Computed values

cubic YSe(100)/cubic AlAs(100) interface by r2SCAN+rVV10 (remark: this method failed a lab check: work of separation) => ideal work of separation (W_sep) 1.21 J m-2
tetragonal MnO₂(110)/hexagonal MoS₂(0001) interface by r2SCAN+rVV10 => ideal work of separation (W_sep) 0.446 J m-2, d_min (film–substrate) 2.96 Å, interfacial dipole energy 1.68 eV